First-principles data

## NaAg3HfS4 (P-43m), neutral silver vacancy (VAg), 36-atom cell, μi = μi(pure element)
DFT (r2SCAN) results
formation energy: 1.23 eV

## K3AuSn4 (Pmmn), neutral Au vacancy, 32-atom cell, from the pure elements
DFT-PBEsol results
formation energy: 1.29 eV

## Si2CGe (Cmm2), neutral germanium vacancy (VGe) (site 2 of 2), 32-atom cell, μi = μi(pure element)
DFT (r2SCAN) results
remark: doubtful
formation energy: 1.34 eV

## ZrNbW4 (F-43m), neutral niobium on the tungsten site (NbW), 24-atom cell, μi = μi(pure element)
DFT (LDA) results
remark: doubtful: it includes the strain energy of another functional's geometry
formation energy: -0.07 eV

## BaZnS2O8 (P-3), neutral native sulfur interstitial (S_i), 36-atom cell, μi = μi(pure element)
vdW-DF-C09 results
formation energy: 3.39 eV

## SrScPd2Al (I-4m2), neutral Sr interstitial, 25-atom cell, from the pure elements
hybrid DFT (HSE06) results
remark: doubtful: it includes the strain energy of another functional's geometry
formation energy: 3.80 eV

## Y6RhTe2 (P31m), neutral native tellurium interstitial (Te_i), 27-atom cell, μi = μi(pure element)
PET-MAD-S 1.6 (machine-learned potential) results
formation energy: -0.46 eV

## CaLa2Zn3 (P4/mmm), neutral Ca vacancy, 24-atom cell, from the pure elements
hybrid DFT (HSE06) results
remark: doubtful: it includes the strain energy of another functional's geometry
formation energy: 1.90 eV

## PdNi3Ga3Al (R3), neutral nickel on the aluminum site (NiAl), 32-atom cell, μi = μi(pure element)
hybrid DFT (HSE06) results
remark: doubtful: it includes the strain energy of another functional's geometry
formation energy: 2.43 eV

## LaAg6Al6 (C2/m), neutral silver vacancy (VAg) (site 2 of 3), 26-atom cell, μi = μi(pure element)
PET-OMAD-S (machine-learned potential) results
formation energy: 1.09 eV

## Pd9Ni2Te (P4/mmm), neutral tellurium on the palladium site (TePd) (site 4 of 4), 24-atom cell, μi = μi(pure element)
DFT-PBEsol results
formation energy: -0.58 eV

## ordered PbS0.5Se0.375Te0.125 (P-1), neutral sulfur vacancy (VS) (site 2 of 2), 32-atom cell, μi = μi(pure element)
DFT-PBEsol results
formation energy: 2.12 eV

## PtAl4Si (P4/mmm), neutral silicon vacancy (VSi), 24-atom cell, μi = μi(pure element)
r²SCAN+rVV10 results
remark: doubtful: it includes the strain energy of another functional's geometry
formation energy: 1.10 eV

## Au5Cu3Sn8 (P3m1), neutral native gold interstitial (Au_i), 48-atom cell, μi = μi(pure element)
rev-vdW-DF2 results
remark: doubtful: it includes the strain energy of another functional's geometry
formation energy: 0.89 eV

## Zr4Co7Ge6 (Im-3m), neutral zirconium vacancy (VZr), 34-atom cell, μi = μi(pure element)
MS2 results
remark: doubtful: it includes the strain energy of another functional's geometry
formation energy: 3.65 eV

## SrScAgSeTe2 (Cmcm), neutral silver on the selenium site (AgSe), 36-atom cell, μi = μi(pure element)
DFT-PBEsol results
formation energy: 2.94 eV

## Cu2ZnGeS3Te (Cm), neutral zinc vacancy (VZn), 32-atom cell, μi = μi(pure element)
DFT (r2SCAN) results
formation energy: 1.70 eV

## In3PSb2 (P3m1), neutral phosphorus on the indium site (PIn) (site 4 of 6), 36-atom cell, μi = μi(pure element)
DFT (r2SCAN) results
formation energy: 2.56 eV

## NaTi2O4 (Fd-3m), neutral N interstitial, 28-atom cell, from the pure elements
DFT (r2SCAN) results
formation energy: 2.68 eV

## CuGa5 (I4/mcm), neutral native copper interstitial (Cu_i), Cu-rich environment, 24 atoms per supercell
WC results
remark: doubtful: it includes the strain energy of another functional's geometry
formation energy: 0.60 eV

## MgZn6Se7 (R3m), neutral Se vacancy (site 2 of 7), 42-atom cell, from the pure elements
PET-OMat-S+D3(BJ) (machine-learned potential) results
formation energy: 3.48 eV

## NaMoO2 (P-1), neutral oxygen vacancy (VO) (site 4 of 4), 32-atom cell, μi = μi(pure element)
hybrid DFT (HSE06) results
remark: doubtful: it includes the strain energy of another functional's geometry
formation energy: 5.44 eV

## Y2Ir3Zn (R-3m), neutral yttrium vacancy (VY), 24-atom cell, μi = μi(pure element)
DFT (r2SCAN) results
formation energy: 2.76 eV

## ordered Mg1.5Zn0.5SnO3 (Pm), neutral tin vacancy (VSn) (site 1 of 2), 24-atom cell, μi = μi(pure element)
MACE-MPA-0+D3(BJ) (machine-learned potential) results
formation energy: 1.24 eV